Calculated properties

## Hf3Zn7Al2 (space group R-3m)
r²SCAN results
spontaneous magnetization: 0.009 T
spin polarization at the Fermi level: 13 %

## Ac2C2I (space group C2/c)
r²SCAN+rVV10 results
plasma frequency: 2.63 eV
rms Fermi velocity ⟨v_F²⟩^(1/2): 4.36 ×10⁵ m/s
ρ·λ: 42.9 ×10⁻¹⁶ Ω m²
lowest plasma frequency ωp: 0.53 eV
highest plasma frequency ωp in any direction: 4.04 eV
electrical resistivity times electron mean free path (ρ·λ) for transport along the best axis: 21.0 ×10⁻¹⁶ Ω m²

## Hf3NiSb7 (space group Pnma)
r²SCAN results
density of electronic states at εF: 0.27 per eV per atom

## YCrF5 (space group P2_1/c)
r²SCAN+U results
per-atom electron population of the occupied Y(4d) states: 0.9
Y 4d-band center vs. VBM (occupied states): -5.95 eV
per-atom electron population of the occupied Cr(3d) states: 4.3
Cr 3d-band center vs. VBM (occupied states): -1.14 eV
per-atom electron population of the occupied F(2p) states: 5.6
F 2p-band center vs. VBM (occupied states): -5.35 eV